Calculated properties

## Ba2Ag4Sn3Bi in P-4m2, Sb substituting for Sn (4-fold site), 1 in 12
DFT-HSE06 results
electronic DOS in a window of about ±0.4 eV centered on the Fermi energy: 0.394 states/eV per atom